MnAl2 (space group Cmcm); r²SCAN; formation energy from the elements -0.27 eV atom⁻¹
TbYO2(O2) (space group No. 8); r2SCAN shifted to the HSE06 gap; refractive index n along [010] at λ = 589 nm 1.90; n(589 nm) at 40° from c 1.90; n (λ = 589 nm, E at 32° to a) 2.05
SrMgPd2Ge2 (space group P-3m1); r²SCAN; nearest-neighbour bond length d(Pd–Ge) 2.56 angstrom; nearest-neighbour bond length d(Mg–Pd) 2.75 angstrom; nearest-neighbour bond length d(Sr–Ge) 3.30 angstrom
KLiCdS2 (space group No. 12); r2SCAN+rVV10 shifted to the HSE06 gap; static index of refraction (electronic only) 2.02; optical permittivity ε_opt 4.07; real refractive index (589 nm) 2.11; long-wavelength birefringence 0.082; birefringence Δn at 589 nm 0.107; Abbe's number 14
Rb4LiCd3F12 (space group No. 229); r²SCAN; calculated band gap of the insulating spin channel 5.11 eV
TbPdSb (space group No. 194); r²SCAN; volume-normalised absorption cross-section of a small spherical particle in water over 400–700 nm 16 μm²/μm³; volume-normalised absorption cross-section of a small spherical particle in water over 700–1350 nm 3.3 μm²/μm³
Np2AsH2S (space group No. 164); r²SCAN; nearest-neighbour bond length d(Np–H) 2.25 angstrom; nearest-neighbour bond length d(H–S) 2.88 angstrom; nearest-neighbour bond length d(Np–As) 2.96 angstrom
BaCuRuF7 (space group No. 9); r²SCAN; unsigned quadrupole coupling constant (QCC) of Cu 107 MHz; highest-frequency Cu NQR line 60.8 MHz; V_zz(Ru) -19.9 ×10²¹ V/m²; Ru-site field-gradient asymmetry parameter 0.08; unsigned quadrupole coupling constant (QCC) of Ru 221 MHz; highest-frequency Ru NQR line 66.4 MHz